Calculated properties

- amorphous InGaZnO4 (cooled at 3 K/ps), O atom (bonded to 2 In and 2 Zn; to 1 In and 2 Zn without the defect; 4.00 Å from the defect) at an O vacancy (charge 0; the missing O was bonded to 2 Ga and 1 Zn; nearest metals Ga at 1.4 Å, Zn at 1.4 Å, Ga at 2.1 Å, Zn at 3.5 Å and Zn at 3.6 Å): r²SCAN (remark: not checked against measurements; a learned potential made the glass; with the core hole its sign may differ) initial-state O 1s binding-energy shift (relative to its element's mean in the defect-free film) -0.23 eV, initial-state O 1s binding-energy shift (relative to the same atom without the defect) 0.13 eV